| Formula | Symmetry | System | Theory | Electron affinity [eV] |
|---|---|---|---|---|
| Sr2CdPAs(110) slab | Cmc21, orthorhombic | t_film = 12.6 Å | HISS+SOC | 1.88 |